DFT results

According to r2SCAN, Y4Ru3Ga (space group P4/mmm) has a CIE L* of 75, an a* value of 4, a CIE b* of 7 and a chroma in the CIE L*a*b* colour space of 8.